Calculated properties

formula & case & method & remark & E$_t$ − E$_v$ (+5/+1), a-InGaZn$_4$O$_7$ [eV] & E$_t$ − E$_v$ (+3/+2), a-InGaZn$_4$O$_7$ [eV] \\
\hline
substitutional C on an O site with added H near the amorphous HfO$_2$/amorphous InGaZn$_4$O$_7$ interface & 0.2 Å into the amorphous HfO2 from interface 1 & HSE & one site in one model; one charge is only metastable; the glass itself may hold the carrier; the passivant doesn't stay bonded at the defect; includes a wider rearrangement of the stack; this method missed its lab check & 2.97 & 3.25 \\